PBE0-D3(BJ)/SMD//B3LYP-D4 predicts that the aqueous cleavage of the Si-O bond of Si(CH3)2(OH)-OSiH3 (a cluster model of a low-k organosilicate) by water (helped by NH3) (3 further explicit waters, etchant at 1 mol/L, associative path) (remark: this method missed its lab check) has a ΔG‡(25 °C, largest rise from reactants or any earlier minimum) of 80.7 kJ/mol and a decadic logarithm of the Eyring–Polanyi rate per bond in s⁻¹ at 25 °C with etchant at 1 mol dm⁻³ of -1.4.
collision-limit rate theory on r²SCAN-D4//ωB97X-D3(BJ) predicts that Hf(NH2)3I + NH3 → Hf(NH2)4 + HI (gas-phase protonolysis) (remark: the same calculation in ωB97M-V missed its lab check on rates; no saddle was found, and the real rate may be far lower) has an upper limit to log₁₀ k at 100 °C (high-pressure limit, k in cm³ molecule⁻¹ s⁻¹) of -23.4, an upper limit to log₁₀ k at 200 °C (high-pressure limit, k in cm³ molecule⁻¹ s⁻¹) of -20.3, an upper limit to log₁₀ k at 300 °C (high-pressure limit, k in cm³ molecule⁻¹ s⁻¹) of -18.3 and an upper limit to log₁₀ k at 400 °C (high-pressure limit, k in cm³ molecule⁻¹ s⁻¹) of -16.8.
r²SCAN+rVV10 gives initially unmodified, bare monoclinic WO3(001) in which 5.5 O per square nanometre have each given way to 2 Br (1.08 nm² slab cell) (remark: a rebuilt layer, which a real surface needn't reach) a mean Bader charge before the modification, lifted surface W bonded to 2 Br of the added atoms of 3.12 e, a final mean Bader charge on lifted surface W with 2 bonds to added Br of 2.79 e, a mean intact W–O back-bond length prior to modification for a raised surface W atom that binds 2 added Br of 1.932 Å and an avg. W–O backbond length, post-modification (intact bonds only, raised surface W with 2 added Br attached) of 1.931 Å.
rev-vdW-DF2 predicts that the band of the Si-O stretch of O bonded to Hf and Si (mixed with the Si-O stretch of OH bonded to Si; the higher in wavenumber of 2 such; one mode per cell) at the reacting site after the step O-H* + (O)2Hf(C5H5)(NMe2)* → (O)3Hf(C5H5)* + HNMe2 (earlier: HfCp(NMe2)3 binds at O-H and loses NMe2 as HNMe2, then the grafted group loses NMe2 as HNMe2 to another O-H) on a-SiO2 terminated by OH at an areal density of 4.1 nm⁻² (1.5 nm² per periodic cell) (remark: one small patch, and a learned potential made the glass; the product may have lower forms) has a mean length of the bonds involved in the stretch of 1.629 Å.
r²SCAN gives a H interstitial defect next to the Si vacancy in 4H-carborundum (P63mc) (k configuration on the Si sublattice, M(q = -2) = 1 μ_B, M(q = -3) = 0 μ_B) (remark: this method missed its lab check) a transition level ε(-2/-3) measured from the VBM of 2.26 eV and a transition level ε(-2/-3) measured down from the CBM of 0.35 eV.
r²SCAN+rVV10 gives C2H5SH adsorbed on the clean GaP(110) surface (adsorbed as the whole molecule, 0.80 per square nanometre) (remark: this method missed its lab check) an adsorption energy (negative if bound) of -1.14 eV.
r²SCAN+rVV10 on r²SCAN geometries gives the recoil ejection of SiF from the surface of (OH + H)/Si(100)-(2×1) (one pair per dimer, all OH on one side of the row, then OH → F at 0.8 nm⁻²) (surface-normal impulse toward the vacuum on all of SiF, linked to the slab by 3 Si–Si bonds, its Si located 2.11 Å below the uppermost atom, 1.18 nm² cell at 0 K) (remark: the same calculation in r2SCAN missed its lab check on differences between elements' cohesive energies) an unrelaxed removal energy of neutral SiF (all atoms fixed) of 6.57 eV.
r²SCAN+rVV10 gives a surface Ti atom (bonded to 6 Si, and to O of the adsorbate; level with the adsorbate-free surface's top heavy atom) beside reacted SOCl2 (split into S (on Si and Ti), O (on Si and Ti) and 2 × Cl (on Ti)) on bare C54-TiSi2(001) (coverage 0.64 per nm²) (remark: the thin slab distorts; the surface is metastable, as it has a lower form; other products may be lower) a d_min(Ti–Si) of 2.56 Å, a longest Ti–Si bond of 3.07 Å and a length of the Ti-O bond to the adsorbed species of 1.88 Å.
HSE06 ΔSCF on r²SCAN geometries gives an O atom (neighbours Ga at 1.79 Å (which has 4 O), Ga at 1.87 Å (4 O), Ga at 2.08 Å (5 O)) in amorphous oxide of In and Ga in the atomic ratio 1:2 (defect-free, melt-quenched sample 4) (remark: not checked against measurements; a learned potential made the glass) a ΔE_B(O 1s) with respect to the pristine-film O average of -0.39 eV.
PBEsol ΔSCF on r²SCAN+rVV10 geometries predicts that a surface Zn atom (bonded to 4 O; 1.3 Å below the adsorbate-free surface's top heavy atom) beside the adsorbed product of the step O-Sn(OMe)3* + H2O → O-Sn(OH)(OMe)2* + MeOH (earlier: Sn(OMe)4 monomer binds at O-H and loses OMe as MeOH) on hydroxylated wurtzite ZnO(0001), with 5.6 bridging OH per nm² (coverage 0.92 per nm²) (remark: its lab check passed, but had no case like this; the slab has an unscreened polarization field; the slab's own field lowers the top's lines by roughly 0.2 eV against the substrate's; its calibration, in a metal, may not carry over; the product may have lower forms) has a Zn 2p3/2 BE (vs. E_vac of the adsorbate-free surface, one-point calibration to experiment) of 1024.67 eV.
PBE0-D3(BJ)//ωB97X-D3(BJ) predicts that the reactant complex of the gas-phase protolysis MoO2(acac)2 + HCOOH → MoO2(HCOO)(acac) + Hacac (singlet; Hacac: acetylacetone (enol), acac: acetylacetonate) (remark: not checked against measurements) has an enthalpy relative to the separated reactants at 298 K of -49.2 kJ/mol.
HSE predicts that B on Si's site with added H near the interface of HfO2 on Si(001) (8.6 Å into the Si from interface 1, the upper (001) face of Si against HfO2) (remark: one site in one model; shallow levels aren't counted) has a stable charge state throughout the Si band gap of 0.00 e.